Task: estimate the r2SCAN result for YPtGa2Al4 (P4/mmm).
Answer: main component V_zz of the EFG tensor at Pt 8.69 ×10²¹ V/m² and Pt-site field-gradient asymmetry parameter 0.00

Task: estimate the r2SCAN result for tetragonal LaNbSi (lanthanum niobium silicide) (I4/mmm, tetragonal).
Answer: main component V_zz of the EFG tensor at La -3.32 ×10²¹ V/m², La-site field-gradient asymmetry parameter 0.47, La NQCC (absolute value) 16.5 MHz, highest La NQR frequency 3.46 MHz, main component V_zz of the EFG tensor at Nb 4.82 ×10²¹ V/m² and Nb-site field-gradient asymmetry parameter 0.79

Task: estimate the r2SCAN result for monoclinic Ca-Au-Sn compound Ca6Au2Sn7 (C2/m, monoclinic).
Answer: main component V_zz of the EFG tensor at Au -14.0 ×10²¹ V/m², Au-site field-gradient asymmetry parameter 0.62, Au NQCC (absolute value) 185 MHz and highest Au NQR frequency 98.4 MHz

Q: What does r2SCAN give for tetragonal W-Mn-Ir compound WMnIr2 (I4/mmm, tetragonal)?
A: The main component V_zz of the EFG tensor at Ir is 2.74 ×10²¹ V/m² and the Ir-site field-gradient asymmetry parameter is 0.00.

Q: What does r2SCAN+rVV10 give for rhombohedral Au3SbTe (R3m, rhombohedral)?
A: The main component V_zz of the EFG tensor at Au is -41.3 ×10²¹ V/m², the Au-site field-gradient asymmetry parameter is 0.00, the Au NQCC (absolute value) is 547 MHz and the highest Au NQR frequency is 273 MHz.

Task: estimate the r2SCAN result for orthorhombic Ti-Mo-Ir compound Ti4Mo3Ir (Pmmm, orthorhombic).
Answer: main component V_zz of the EFG tensor at Ir 18.3 ×10²¹ V/m², Ir-site field-gradient asymmetry parameter 0.28, Ir NQCC (absolute value) 361 MHz and highest Ir NQR frequency 183 MHz

Q: What does r2SCAN give for orthorhombic Pd-Ag-Au compound Pd6Ag5Au (Cmmm, orthorhombic)?
A: The main component V_zz of the EFG tensor at Au is -4.41 ×10²¹ V/m², the Au-site field-gradient asymmetry parameter is 0.13, the Au NQCC (absolute value) is 58.4 MHz and the highest Au NQR frequency is 29.3 MHz.

Q: What does r2SCAN give for orthorhombic Y-Mg-Fe compound YMg14Fe (Amm2, orthorhombic)?
A: The main component V_zz of the EFG tensor at Fe is -3.85 ×10²¹ V/m² and the Fe-site field-gradient asymmetry parameter is 0.03.